First-principles data

RbO3Br (space group R3m); r²SCAN; shear modulus (Hill average) 14.78 GPa; Young's modulus (Hill average) 36.65 GPa; elastic constant C11 48.04 GPa; elastic constant C12 14.41 GPa; elastic constant C13 15.15 GPa
MgZnO2 (space group P-6m2), -2% (0001) biaxial strain; GGA-PBEsol; strain normal to the (0001) plane 1.921 %